First-principles data

According to r²SCAN+rVV10 shifted to the HSE06 gap, BrCl6Rb in C2/m has a long-wavelength limit of the optical refractive index n∞ of 1.94, a high-frequency dielectric constant of 3.75, an optical constant n at 589 nm of 2.06, an optical anisotropy Δn in the long-wavelength limit of 0.325, a double refraction for 589 nm light of 0.381 and a νd of 8.7. According to r²SCAN shifted to the HSE06 gap, RbPaPuO6 in Imma has a long-wavelength limit of the optical refractive index n∞ of 2.03, a high-frequency dielectric constant of 4.14, an optical constant n at 589 nm of 2.14, an optical anisotropy Δn in the long-wavelength limit of 0.088, a double refraction for 589 nm light of 0.163 and a photon energy at which the direct absorption coefficient reaches 1 μm⁻¹ of 2.49 eV. At the r²SCAN+rVV10 shifted to the HSE06 gap level, K3ReS4 in Cmc21 shows a long-wavelength limit of the optical refractive index n∞ of 2.27, a high-frequency dielectric constant of 5.15, an optical constant n at 589 nm of 1.47, an optical anisotropy Δn in the long-wavelength limit of 0.034, a double refraction for 589 nm light of 0.115 and a photon energy at which the direct absorption coefficient reaches 1 μm⁻¹ of 1.86 eV. At the r²SCAN shifted to the HSE06 gap level, B2O13S3Sr in Pnma shows a long-wavelength limit of the optical refractive index n∞ of 1.60, a high-frequency dielectric constant of 2.57, an optical constant n at 589 nm of 1.61, an optical anisotropy Δn in the long-wavelength limit of 0.006, a double refraction for 589 nm light of 0.006 and a νd of 91.